DFT results

beta-Ga₂O₃ [C2/m, No. 12], Br replacing O (BrO), charge +2, spin 1/2, on the O site with 3 Ga at a mean 1.91 Å, about C1 symmetry, nucleus: O with 3 Ga at 1.85 to 1.92 Å, 2.82 Å from the atom with the most spin by HSE06 (remark: this charge is never the stable one) -> isotropic ¹⁷O hyperfine constant A_iso -6.46 MHz, anisotropic part b of the ¹⁷O hyperfine interaction (A∥ = a_iso + 2b) -5.10 MHz, electric quadrupole interaction constant eQV_zz/h of O-17 6.88 MHz, η 0.20, spin-up minus spin-down electron count in the atom's Voronoi cell 0.027 electrons, s-orbital spin population in the atom's PAW sphere 0.001 electrons
single-layer α-In₂Se₃-structured Ga₂Se₂Te with atomic planes Se/Ga/Te/Ga/Se from the bottom up, in a form with both metals fourfold, on the polar form's lattice by r2SCAN (remark: not checked against measurements; rough, as the gap is nearly or fully closed; the gap closes away from the polar form, so it's sensitive to the k-mesh; the polar form is unstable) -> total-energy difference E − E(polar) -101.17 meV per 5-atom cell